First-principles data

DFT-PBEsol gives antiperovskite Er₃InC (remark: not the ground state) a spin polarisation near the Fermi level of -80.35 % and a max. atomic spin moment ms of 2.637 μ_B.

TM predicts that intermetallic CoNi₇ (Fm3̄m, no. 225) has a spin polarisation near the Fermi level of -77.39 % and a max. atomic spin moment ms of 1.723 μ_B.

DFT-PBEsol predicts that CoPt8 (I4/mmm) (at 15 GPa) has a spin polarisation near the Fermi level of -32.93 %.

optB88-vdW predicts that intermetallic Mn₂CoSn (F4̄3m, no. 216) (-2% equibiaxial strain in (111)) (remark: doubtful: the run may have ended in a false, metastable or unconverged electronic or spin state) has a spin polarisation near the Fermi level of -56.50 % and a max. atomic spin moment ms of 3.195 μ_B.